Within PBEsol, tetragonal HfFeNiSi₂ (space group I4̄m2, no. 119) (-2.4% strain applied along the [001] axis) is found to have a lowest q = 0 optical phonon frequency ν_opt (minus sign if imaginary) of 136.5 cm^-1.
tetragonal Ti₂Bi (space group I4/mmm, no. 139) was studied in PET-MAD-S 1.6 (machine-learned potential), where its lowest q = 0 optical phonon frequency ν_opt (minus sign if imaginary) equals 57.49 cm^-1.
CsHS (space group P21/m) (+1% biaxial strain in the (010) plane) was studied in r2SCAN, where its lowest q = 0 optical phonon frequency ν_opt (minus sign if imaginary) equals 22.66 cm^-1, its mean high-frequency relative permittivity equals 2.670 and its zero-frequency electronic refractive index (directional average) equals 1.634.
Within optB88-vdW, Ba2SrSO6 (space group Fm-3m) is found to have a lowest q = 0 optical phonon frequency ν_opt (minus sign if imaginary) of 118.6 cm^-1.
ScHf4Ti (space group Amm2) (+2.4% biaxial strain in the (100) plane, other dimensions held) was studied in PBEsol, where its lowest q = 0 optical phonon frequency ν_opt (minus sign if imaginary) equals 87.85 cm^-1.
Within r2SCAN+D3(BJ), cubic CuBC₄N₄ (space group P4̄3m, no. 215) (biaxially strained by -1.2% in the (111) plane) is found to have a lowest q = 0 optical phonon frequency ν_opt (minus sign if imaginary) of 68.80 cm^-1, a mean high-frequency relative permittivity of 3.156, a zero-frequency electronic refractive index (directional average) of 1.776 and an optical birefringence (extraordinary minus ordinary) of 0.021.
Li2TlPBr6 (space group R-3) was studied in GAM, where its lowest q = 0 optical phonon frequency ν_opt (minus sign if imaginary) equals -102.9 cm^-1.
Within HSE06, hexagonal FeB (space group P6̄m2, no. 187) (biaxially strained by +2.25% in the (112̄0) plane) is found to have a lowest q = 0 optical phonon frequency ν_opt (minus sign if imaginary) of 525.3 cm^-1.